compound, space group, case, experiment, functional, remark, result
SrMgGa4, P-6m2, -, -, vdW-DF-cx, -, density of states within about 0.2 eV of the Fermi energy 0.267 states/eV per atom
Tl2In2SbTe3, "Imm2, orthorhombic", -, -, HSE06 hybrid DFT, -, density of states within about 0.2 eV of the Fermi energy 0.287 states/eV per atom
BaYCu2Sn2, "P-3m1, trigonal", lattice fixed to that of BaYCu2Pb2, -, HSE06 hybrid DFT, -, density of states within about 0.2 eV of the Fermi energy 0.333 states/eV per atom
Y2Sb, "P4/nmm, tetragonal", -, -, SCAN, -, density of states within about 0.2 eV of the Fermi energy 0.742 states/eV per atom
YPt4Ag, F-43m, on the lattice of CaPt4Ag, -, LDA (VWN), -, density of states within about 0.2 eV of the Fermi energy 0.680 states/eV per atom
Hf6InGaN, "F-43m, cubic", -, -, DFT (PBEsol), -, density of states within about 0.2 eV of the Fermi energy 0.881 states/eV per atom
Sc2RuAu, "Fm-3m, cubic", lattice fixed to that of Sc2RuPd, -, vdW-DF-C09, -, density of states within about 0.2 eV of the Fermi energy 0.545 states/eV per atom; mean carrier speed at the Fermi energy 5.914 10⁵ m/s; Hill shear modulus 40.94 GPa; E_Hill 114.0 GPa; C11 199.7 GPa; C12 164.7 GPa
PtTaNbTe6, "Cm, monoclinic", "under biaxial strain of +3% in the (001) plane, other dimensions fixed", -, HSE06 hybrid DFT, -, density of states within about 0.2 eV of the Fermi energy 0.182 states/eV per atom
hexagonal ZrO, -, "under biaxial strain of +1.5% in the (0001) plane, other dimensions fixed", -, DFT-LDA, -, density of states within about 0.2 eV of the Fermi energy 0.076 states/eV per atom
LaNi4Sb2, "R-3m, rhombohedral", -, -, DFT-LDA, -, density of states within about 0.2 eV of the Fermi energy 0.723 states/eV per atom
MoRh8, I4/mmm, -1% biaxial strain in the (001) plane, -, r2SCAN meta-GGA, -, density of states within about 0.2 eV of the Fermi energy 0.939 states/eV per atom; E(ε) − E(0) 4.296 meV atom⁻¹; mean in-plane stress σ∥ (positive = tensile) -4.694 GPa
CuNi5Al2, "I4/mmm, tetragonal", -, -, r2SCAN meta-GGA, -, density of states within about 0.2 eV of the Fermi energy 0.713 states/eV per atom
Ti2PdNiSi4, "Pm, monoclinic", lattice fixed to that of Hf2PdNiSi4, -, DFT-LDA, -, density of states within about 0.2 eV of the Fermi energy 0.654 states/eV per atom
FePt6Ag, "P4/mmm, tetragonal", -, -, SCAN, doubtful, density of states within about 0.2 eV of the Fermi energy 0.709 states/eV per atom
WCrNi, "Imma, orthorhombic", +2% biaxial strain parallel to (010), -, optPBE-vdW, -, density of states within about 0.2 eV of the Fermi energy 1.207 states/eV per atom; E(ε) − E(0) 11.41 meV atom⁻¹; mean in-plane stress σ∥ (positive = tensile) 6.946 GPa
ZrPt2SSe5, "P3m1, trigonal", -, -, DFT-LDA, -, density of states within about 0.2 eV of the Fermi energy 0.090 states/eV per atom
CoPd, "P3m1, trigonal", -, "CoPd (phase not stated): ordered moment 2 μB (for Co, neutron diffraction)", DFT (PBEsol), -, density of states within about 0.2 eV of the Fermi energy 0.928 states/eV per atom; mean carrier speed at the Fermi energy 3.522 10⁵ m/s; near-EF spin polarization -57.04 %; maximum local spin moment 1.807 μ_B; MAE (positive for easy axis) 0.089 meV atom⁻¹; MAE density (easy axis if positive) 1.129 MJ/m³
Cs2TcFCl5, I4mm, -, -, r2SCAN+SOC, -, density of states within about 0.2 eV of the Fermi energy 1.422 states/eV per atom
Sc4ZnCdGa2, "P4/mmm, tetragonal", -, -, DFT-LDA, -, density of states within about 0.2 eV of the Fermi energy 0.737 states/eV per atom
CoIrAl2Cu2, "C2/m, monoclinic", -, -, rMS-RPBEl, "doubtful: the cells may differ in a second way, such as a distortion that only some of them made, so their differences needn't come from the stated change", density of states within about 0.2 eV of the Fermi energy 0.477 states/eV per atom
Mg2HfIn, "P4/mmm, tetragonal", -, -, DFT-LDA, -, density of states within about 0.2 eV of the Fermi energy 0.458 states/eV per atom; mean carrier speed at the Fermi energy 4.976 10⁵ m/s
MoRu2RhAl2, "P4mm, tetragonal", -, -, DFT-LDA, -, density of states within about 0.2 eV of the Fermi energy 0.578 states/eV per atom
Zr6GaP2, P-62m, -, -, MVS, -, density of states within about 0.2 eV of the Fermi energy 0.265 states/eV per atom
Mo2SnC, "R3m, rhombohedral", -, -, vdW-DF3-opt2, -, density of states within about 0.2 eV of the Fermi energy 0.704 states/eV per atom; mean carrier speed at the Fermi energy 3.944 10⁵ m/s